{"compound": "TaNb₂Au₆Ga₃", "space_group": "No. 65", "method": "r2SCAN+SOC", "atomic volume [Å3/atom]": 17}
{"compound": "Ru₂Ga₃", "space_group": "No. 139", "method": "r2SCAN+D3(BJ)-ATM+SOC", "atomic volume [Å3/atom]": 14}
{"compound": "RbCaAs", "space_group": "No. 129", "method": "PBEsol", "remark": "without LO-TO splitting", "ω_max(Γ) [cm⁻¹]": 221}
{"compound": "K₂Al₂Se₃S", "space_group": "No. 1", "method": "PET-MAD-S 1.6 (machine-learned potential)", "S-wave velocity of the polycrystalline material [km s⁻¹]": 1.652, "ΘD (elastic) [K]": 170.7}
{"compound": "ordered Nb₀.₅Ta₁.₅Si", "space_group": "No. 42", "system": "keeping the HfTa₃Si₂ lattice", "method": "LDA", "mean density of states in a window of roughly ±0.2 eV centred on EF [states/eV per atom]": 0.612}
{"compound": "ThTlInF6", "space_group": "P-6", "system": "+3% biaxial strain in the (0001) plane", "method": "PBEsol", "relative permittivity εr (electronic contribution, averaged over directions)": 3.446, "directionally averaged long-wavelength refractive index": 1.856}
{"compound": "CsAu₂RhCl₆", "space_group": "No. 148", "system": "at 6 gigapascals", "method": "HSE06", "calculated bandgap energy [eV]": 2.7}
{"compound": "Rb₂Li₂SSe", "space_group": "No. 99", "method": "PBEsol", "crystal density [g/cm³]": 3.348, "average nearest-neighbor distance ⟨dNN⟩ [Å]": 2.834, "unit cell dimension a [Å]": 4.473, "lattice constant c [Å]": 7.334, "average of the 9 shortest interatomic distances from the Rb site [Å]": 3.379}
{"compound": "Ba₃CaAu", "space_group": "No. 221", "method": "MACE-MPA-0 (machine-learned potential)", "K0 [GPa]": 14}
{"compound": "In₂Ga₄AlP₇", "space_group": "No. 44", "method": "HISS", "calculated minimum direct band gap [eV]": 2.351}
{"compound": "LaPd₄Zn", "space_group": "No. 65", "method": "LDA", "atomic volume [Å3/atom]": 17}
{"compound": "ZrNbN₂", "space_group": "No. 174", "method": "HSE06", "mean density of states in a window of roughly ±0.4 eV centred on EF [states/eV per atom]": 0.320}
{"compound": "LaYPt₂", "space_group": "No. 38", "method": "PET-MAD-S 1.6 (machine-learned potential)", "atomic volume [Å3/atom]": 24}
{"compound": "In₃GaAlP₅", "space_group": "No. 8", "system": "at 4 gigapascals", "method": "r2SCAN", "lowest q = 0 optical phonon frequency ν_opt (minus sign if imaginary) [cm⁻¹]": 61.49, "relative permittivity εr (electronic contribution, averaged over directions)": 8.844, "directionally averaged long-wavelength refractive index": 2.974}
{"compound": "FePdPt₂", "space_group": "No. 123", "method": "LAK", "remark": "doubtful: it includes the strain energy of another functional's geometry", "formation energy from the elements [eV atom⁻¹]": -0.3}
{"compound": "In4GaAsBi4", "space_group": "Imm2", "system": "on the lattice of In4GaAsSb4", "method": "PBEsol", "mean density of states in a window of roughly ±0.2 eV centred on EF [states/eV per atom]": 0.077}